First-principles data

Crystal; Space group; System; Method; Result
Zn2MgS2Se(11-20) surface; No. 156; d_slab = 4.0 Å; GGA-PBE; "average nearest-neighbour interatomic distance 2.329 angstrom; film thickness (nucleus to nucleus) 2.790 angstrom; shortest interatomic distance 2.242 angstrom"
ZrHfS3Te; -; neutral zirconium vacancy defect in a sheet, 36-site supercell, all Δμ = 0 relative to the elemental phases; MACE-MPA-0 (machine-learned potential); formation enthalpy 5.3 eV